Calculated properties

| compound | space group | system | functional | remark | result |
|---|---|---|---|---|---|
| C15 HfCo2 | Fd-3m | spins ferromagnetic | DFT-PBEsol | - | DOS within ~0.2 eV of E_F 1.254 states/eV per atom; spin polarization around the Fermi energy -44.80 %; largest single-site spin moment (m_max) 0.778 μB |
| L12 AuCu3 | - | - | DFT-PBE | - | DOS within ~0.2 eV of E_F 0.271 states/eV per atom; Fermi velocity averaged over the Fermi surface 8.622 10⁵ m/s; directionally averaged bare plasma frequency 7.346 eV; orientation-averaged ρλ product 9.244 10⁻¹⁶ Ω m² |
| Fe4Co3Ni | I4/mmm, #139 | - | DFT-PBE | - | DOS within ~0.2 eV of E_F 1.047 states/eV per atom; spin polarization around the Fermi energy -69.93 %; modulus of rigidity (Hill average) 65.14 GPa; polycrystalline Young's modulus (Hill) 175.2 GPa; second-order elastic constant C11 323.6 GPa; second-order elastic constant C12 70.98 GPa |
| PbSnGeTe4 | - | isolated sheet | DFT-PBEsol | doubtful: the average over energy may be far from the value at the Fermi level itself, and can even change the other way | DOS within ~0.2 eV of E_F 0.514 states/eV per atom |
| CaBi2Pb | P4/mmm, #123 | - | DFT-PBEsol | - | DOS within ~0.2 eV of E_F 0.597 states/eV per atom; modulus of rigidity (Hill average) 11.03 GPa; polycrystalline Young's modulus (Hill) 30.71 GPa; second-order elastic constant C11 57.74 GPa; second-order elastic constant C12 40.94 GPa; second-order elastic constant C13 42.62 GPa |
| CdSn3O4 | Pm-3m, #221 | fixed CdNi3O4 cell | TPSS | - | DOS within ~0.2 eV of E_F 0.151 states/eV per atom |
| Fe3CoNi2 | C2/m, #12 | ε_[001] = -1%, uniaxial | DFT-PBE | - | DOS within ~0.2 eV of E_F 0.872 states/eV per atom; spin polarization around the Fermi energy -59.20 %; largest single-site spin moment (m_max) 2.630 μB; strain energy 0.837 meV per atom; applied uniaxial stress (σ > 0 for tension) -2.434 GPa |
| LaAu | Cmcm, #63 | at 1 GPa | WC | - | DOS within ~0.2 eV of E_F 0.711 states/eV per atom; Fermi velocity averaged over the Fermi surface 4.484 10⁵ m/s |
| Ga3In2Sb5 | R3m | - | DFT-PBEsol | doubtful | DOS within ~0.2 eV of E_F 0.028 states/eV per atom |
| AgAl3 | Pm-3m, #221 | - | DFT-PBE | - | DOS within ~0.2 eV of E_F 0.348 states/eV per atom; Fermi velocity averaged over the Fermi surface 12.94 10⁵ m/s; directionally averaged bare plasma frequency 10.27 eV; orientation-averaged ρλ product 6.700 10⁻¹⁶ Ω m² |
| Ta2NbMoP4 | P3m1, #156 | - | WC | - | DOS within ~0.2 eV of E_F 0.318 states/eV per atom |
| PdPtNi2O4 | C2/m, #12 | under biaxial strain of +2.4% in the (100) plane | rSCAN | - | DOS within ~0.2 eV of E_F 0.678 states/eV per atom |
| Hg2SSe | Amm2, #38 | - | DFT (LDA) | - | DOS within ~0.2 eV of E_F 0.342 states/eV per atom; Fermi velocity averaged over the Fermi surface 5.186 10⁵ m/s |
| Ge3Sn | P-4m2, #115 | - | DFT-PBEsol | doubtful | DOS within ~0.2 eV of E_F 0.057 states/eV per atom |
| FeCdGa4Bi4 | C222, #21 | at 4.5 GPa | DFT-PBE | - | DOS within ~0.2 eV of E_F 0.554 states/eV per atom |
| TaMo2 | I4/mmm, #139 | fixed WMo2 cell | PW91 | - | DOS within ~0.2 eV of E_F 0.427 states/eV per atom |